Computed values

Ni2InGa2 (P-3m1) was studied in WC, where its DOS near EF (about ±0.2 eV) equals 0.327 states/eV per atom.
the Ag4Cu (001) surface (P4/nmm, no. 129) (19.1 Å slab) was studied in r²SCAN+D3(BJ), where its DOS near EF (about ±0.2 eV) equals 0.268 states/eV per atom.
the CaMgAu4In2 (11-20) surface (R-3m, no. 166) (11.9 Å slab) was studied in SG4, where its DOS near EF (about ±0.2 eV) equals 0.348 states/eV per atom.
Within DFT-HSE06, the (110) surface of NbWO4 (I41md) (7.3 Å film) is found to have a DOS near EF (about ±0.2 eV) of 0.145 states/eV per atom.
Within DFT-PBEsol, the UIrSi3 (100) surface (I4mm, no. 107) (8.2 Å slab) is found to have a DOS near EF (about ±0.2 eV) of 1.502 states/eV per atom, a degree of spin polarisation around EF of 75.48 % and a largest atomic spin magnetic moment of 2.060 μ_B.
the Pt4AuCu (101) surface (P4/mmm, no. 123) (10.7 Å slab) was studied in DFT (LDA), where its DOS near EF (about ±0.2 eV) equals 1.192 states/eV per atom.
the La3AuGa2 (110) surface (P4/mmm, no. 123) (10.6 Å slab) was studied in DFT-PBEsol, where its DOS near EF (about ±0.2 eV) equals 0.994 states/eV per atom.
Within DFT-r2SCAN, the PtAuAg2 (110) surface (Pmm2, no. 25) (9.2 Å slab) (remark: doubtful) is found to have a DOS near EF (about ±0.2 eV) of 0.346 states/eV per atom.
Within r²SCAN+rVV10, Si2Te3 (P-31m, no. 162) is found to have a DOS near EF (about ±0.2 eV) of 0.351 states/eV per atom.
Within rVV10, the MgPt2Si2 (100) surface (C2/m, no. 12) (9.9 Å slab) is found to have a DOS near EF (about ±0.2 eV) of 0.286 states/eV per atom.
Sn2Se3 (R-3c) was studied in DFT-PBEsol, where its DOS near EF (about ±0.2 eV) equals 0.626 states/eV per atom.
A (110)-oriented film of Ti2NbRu3 (t_film ≈ 9 Å, surface ∥ parent {110}_cubic) was studied in HISS, where its DOS near EF (about ±0.2 eV) equals 0.433 states/eV per atom.
Within DFT-PBEsol, the Al4Si (100) surface (I4/m, no. 87) (12.5 Å slab) is found to have a DOS near EF (about ±0.2 eV) of 0.402 states/eV per atom.
the Ti5Nb2 (001) surface (C2/c, no. 15) (5.4 Å slab) was studied in DFT-HSE06 (remark: doubtful: the cells may differ in a second way, such as a distortion that only some of them made, so their differences needn't come from the stated change), where its DOS near EF (about ±0.2 eV) equals 0.794 states/eV per atom.
Within r²SCAN+rVV10, the BaCaNi4Ge2 (11-20) surface (P-6m2, no. 187) (10.2 Å slab) (remark: doubtful) is found to have a DOS near EF (about ±0.2 eV) of 0.652 states/eV per atom.
Within DFT-r2SCAN, a (001)-oriented film of ZrPdIn2 (roughly 10 angstroms thick, using the ordered phase's crystallographic axes, outermost indium atoms replaced by gallium) is found to have a DOS near EF (about ±0.2 eV) of 0.596 states/eV per atom.
Within DFT-PBEsol, the YTi6Sn4 (10-11) surface (R-3m, no. 166) (4.8 Å slab) is found to have a DOS near EF (about ±0.2 eV) of 0.989 states/eV per atom.
Within DFT-PBEsol, the CoCu2Al (010) surface (C2/m, no. 12) (8.1 Å slab) is found to have a DOS near EF (about ±0.2 eV) of 0.666 states/eV per atom, a degree of spin polarisation around EF of -27.12 % and a largest atomic spin magnetic moment of 1.383 μ_B.
the Ag3Zn3Ga2 (010) surface (C2/m, no. 12) (8.5 Å slab) was studied in r²SCAN+SOC (remark: doubtful), where its DOS near EF (about ±0.2 eV) equals 0.232 states/eV per atom.
Within DFT-PBEsol, the CoPtCu2 (110) surface (P4mm, no. 99) (3.8 Å slab) is found to have a DOS near EF (about ±0.2 eV) of 0.916 states/eV per atom and a largest atomic spin magnetic moment of 1.961 μ_B.
Within rev-vdW-DF2, Ir5Rh4 (Immm, no. 71) is found to have a DOS near EF (about ±0.2 eV) of 1.053 states/eV per atom.
BaYCo4P4 (P4/mmm) was studied in TASK, where its DOS near EF (about ±0.2 eV) equals 0.703 states/eV per atom.
The (001) surface of V2WSi6 (C222) (19.1 Å film) was studied in DFT-PBEsol, where its DOS near EF (about ±0.2 eV) equals 0.656 states/eV per atom.
the VAu3 (101) surface (P4/nmm, no. 129) (9.1 Å slab) was studied in DFT-r2SCAN, where its DOS near EF (about ±0.2 eV) equals 0.556 states/eV per atom.
Within DFT-r2SCAN, the Pt3Cu4 (100) surface (I4/mmm, no. 139) (5.5 Å slab) is found to have a DOS near EF (about ±0.2 eV) of 0.681 states/eV per atom.
Within DFT-r2SCAN, the Nb2Ti3C5 (100) surface (C2/m, no. 12) (4.4 Å slab) is found to have a DOS near EF (about ±0.2 eV) of 0.577 states/eV per atom.
Within DFT-HSE06, the SrScAs (100) surface (I4/mmm, no. 139) (8.7 Å slab) is found to have a DOS near EF (about ±0.2 eV) of 0.742 states/eV per atom.
Within N12, the Hf4C3 (10-11) surface (R-3m, no. 166) (5.6 Å slab) is found to have a DOS near EF (about ±0.2 eV) of 0.714 states/eV per atom.
the La2Zr3Zn2 (11-20) surface (R3m, no. 160) (5.1 Å slab) was studied in vdW-DF-cx, where its DOS near EF (about ±0.2 eV) equals 1.278 states/eV per atom.
The (10-10) surface of La2PdAl6 (P-3m1) (5.2 Å film) was studied in DFT-PBEsol (remark: doubtful), where its DOS near EF (about ±0.2 eV) equals 0.664 states/eV per atom.
Within DFT-PBEsol, the Cu7Al6 (10-11) surface (R-3m, no. 166) (4.1 Å slab) is found to have a DOS near EF (about ±0.2 eV) of 0.466 states/eV per atom.
Within DFT-HSE06, LaRuFeSi2 (I-4m2, no. 119) is found to have a DOS near EF (about ±0.2 eV) of 0.324 states/eV per atom.